We ran PBEsol on B2 cobalt aluminide (space group No. 221) (remark: doubtful: it includes the strain energy of another functional's geometry) and found that its ΔE_f is -0.61 eV per atom. Measurements on CoAl (Pm-3m) find a formation enthalpy of -26.4 kcal/mol (298 K).

When Zn6La2Ge3 (space group No. 189) is calculated with LAK (remark: doubtful: it includes the strain energy of another functional's geometry), the ΔE_f is -0.47 eV per atom.

We ran PET-OMat-S+D3(BJ) (machine-learned potential) on AlGa2In2P5 (space group No. 160) and found that its ΔE_f is -0.32 eV per atom.

When InGaSe2 (space group P-3m1) is calculated with LDA (remark: doubtful: it includes the strain energy of another functional's geometry), the ΔE_f is -0.49 eV per atom.

When In2Zn2MgO6 (space group No. 160) is calculated with r²SCAN+rVV10 (remark: doubtful: it includes the strain energy of another functional's geometry), the ΔE_f is -1.95 eV per atom.

When V3Sb2 (space group No. 166) is calculated with LDA, the ΔE_f is -0.15 eV per atom.

When ordered InAs0.5Sb0.5 (space group No. 31) is calculated with MS2 (remark: doubtful: it includes the strain energy of another functional's geometry), the ΔE_f is -0.13 eV per atom.

When Sn3S5Se (space group R3) is calculated with PBEsol+D3(BJ) (remark: doubtful: it includes the strain energy of another functional's geometry), the ΔE_f is -0.60 eV per atom.